r2SCAN predicts that orthorhombic ErScSeS2 (space group Pnma) (remark: 4f moments left out) has a magnetization M of 0.0 μB/atom.